DFT results

With vdW-DF-C09, we obtain for a sheet of GaTeSiAs (P3m1) (1 layer) (remark: doubtful) an E$_{vac}$ − E$_{VBM}$ of 5.33 eV.

Calculations on a (101)-cut slab of H$_2$Ra$_2$Te (with a thickness of about 8 Å, orientation given in the ordered crystal's own axes) with DFT-r2SCAN yield an E$_{vac}$ − E$_{VBM}$ of 2.70 eV.

Calculations on a (100)-cut slab of NiRb$_2$Sb$_2$ (~7 Å thick, indexed on the ordered crystal's axes, outermost Sb replaced by As) with DFT (LDA) yield an E$_{vac}$ − E$_{VBM}$ of 2.09 eV.

Calculations on a (11-20)-oriented surface of rhombohedral Ba$_4$SSe$_3$ (R-3m) (6.9 Å slab) with SOGGA yield an E$_{vac}$ − E$_{VBM}$ of 3.50 eV.

With DFT-r2SCAN, we obtain for a (111)-oriented surface of cubic Cl$_6$Rb$_2$Re (Fm-3m) (5.7 Å slab) (remark: not the ground state) an E$_{vac}$ − E$_{VBM}$ of 5.84 eV.

Calculations on the (100) surface of SnGe4Si (I-4m2) (8.2 Å film, hydrogen-capped) with DFT-HSE06 yield an E$_{vac}$ − E$_{VBM}$ of 4.68 eV.

With DFT-HSE06, we obtain for a (010)-oriented surface of monoclinic CdS$_3$SeZn$_3$ (Cm) (3.9 Å slab) an E$_{vac}$ − E$_{VBM}$ of 6.87 eV.

Calculations on a (010)-oriented surface of orthorhombic Ba$_2$O$_5$RbTa (Immm) (12.9 Å slab) with DFT (LDA) yield an E$_{vac}$ − E$_{VBM}$ of 4.58 eV.

Calculations on a (010)-oriented surface of orthorhombic Ca$_2$Se$_4$Sn (Pbam) (5.8 Å slab) with HSEsol yield an E$_{vac}$ − E$_{VBM}$ of 5.70 eV.

With EV93, we obtain for a (010)-oriented surface of β-silver gallate (10.6 Å slab) an E$_{vac}$ − E$_{VBM}$ of 5.33 eV.

With mBEEF, we obtain for the (11-20) surface of Cd3Hg2S2Te3 (R3m) (8.8 Å film) an E$_{vac}$ − E$_{VBM}$ of 5.71 eV.

Calculations on a (111)-cut slab of Mg$_8$SiSn$_3$ (approximately 12 Å thick) with HISS+SOC yield an E$_{vac}$ − E$_{VBM}$ of 3.47 eV.